crystal, space group, method, result
MgRh4Sn6, I-42m, DFT-r2SCAN, DOS at the Fermi level 0.24 per eV per atom
Ca4CuGa, I422, DFT-r2SCAN, "unscreened Drude ħω_p 3.55 eV; minimum principal-axis bare plasma energy ħω_p,min 2.98 eV; lowest bulk plasmon energy 10.48 eV; plasmonic FOM (−Re ε/Im ε) at 633 nm 1.4; solar absorptance at zero transmittance 28 %; visible transmittance T_vis at a film thickness of 10 nm 54 %"
F6Fr2Mn, Fm-3m, r2SCAN+U, Mn 3d electron count per atom (filled states) 4.6; DOS-weighted average of E − E_VBM over occupied Mn 3d states -3.21 eV; F 2p electron count per atom (filled states) 5.6; DOS-weighted average of E − E_VBM over occupied F 2p states -1.73 eV
AuNbV, Fmm2, DFT-r2SCAN, magnetization M 0.00 μB/atom
FeRuSi2Y2, P-4m2, DFT-r2SCAN, average Bader charge of Y 1.52 e; average Bader charge of Fe 0.09 e; average Bader charge of Ru -1.05 e; average Bader charge of Si -1.04 e
C13H16S5, P21, r2SCAN+rVV10 shifted to the HSE06 gap, "E_onset (direct absorption, α = 1/μm) 2.85 eV; computed offset of the absorption onset above the band gap 0.02 eV; E_onset (direct absorption, α = 10/μm) 2.85 eV; α at 589 nm (direct transitions only) 0.00 per μm; ideal solar cell efficiency for a 0.5 μm thick absorber with direct absorption only 5.9 %"
CeCs2Cu2Se4, C2/m, r2SCAN+rVV10, average atomic basin volume of cesium from Bader analysis 35.9 Å^3; average atomic basin volume of cerium from Bader analysis 19.3 Å^3; average atomic basin volume of copper from Bader analysis 14.5 Å^3; average atomic basin volume of selenium from Bader analysis 32.2 Å^3
Ba2GePt6Sb, R-3m, DFT-r2SCAN, interband ε2 at 0.5 eV 57; interband ε2 at 0.75 eV 36; interband ε2 at 1 eV 20; interband ε2 at 1.25 eV 15; interband ε2 at 1.5 eV 15; interband ε2 at 2 eV 14
BFeO4Zn, Pmc21, r2SCAN+U shifted to the HSE06 gap, "E_onset (direct absorption, α = 1/μm) 3.23 eV; computed offset of the absorption onset above the band gap 0.13 eV; E_onset (direct absorption, α = 10/μm) 3.52 eV; α at 589 nm (direct transitions only) 0.00 per μm; ideal solar cell efficiency for a 0.5 μm thick absorber with direct absorption only 2.4 %"
GaInSb2, I-42d, r2SCAN+rVV10, modulus of elasticity in shear 27.9 GPa; Young's modulus (Y) 70.7 GPa; Poisson coefficient 0.27; D_calc 5.66 g cm⁻³; inverse volume compressibility 50.5 GPa; universal anisotropy index A^U 0.50
zirconium disilicide, P6222, DFT-r2SCAN, average imaginary part of the interband relative permittivity (800–2500 nm) 26
La6NiSn2, P-62m, DFT-r2SCAN, atomic volume 31.3 Å3/atom
HfMo8Nb2, C2/m, DFT-r2SCAN, computed band gap including spin-orbit coupling 0.00 eV
Br6MgNpRb, P-31c, r2SCAN+U, minimum Mg–Br interatomic distance 2.70 Å; minimum Np–Br interatomic distance 2.91 Å; minimum Rb–Br interatomic distance 3.45 Å
Bi2Ga2Sn, I4/mmm, r2SCAN+rVV10, Ga-site Vzz 4.76 ×10²¹ V/m²; electric field gradient asymmetry η at the gallium nucleus 0.00; absolute value of eQV_zz/h at the gallium nucleus 19.7 MHz; highest nuclear quadrupole resonance frequency of gallium 9.85 MHz; Sn-site Vzz 1.07 ×10²¹ V/m²; electric field gradient asymmetry η at the tin nucleus 0.00
CuHf3O, Cmcm, DFT-r2SCAN, C_abs/V of a small sphere in water (400–700 nm) 16 μm²/μm³; C_abs/V of a small sphere in water (700–1350 nm) 5.8 μm²/μm³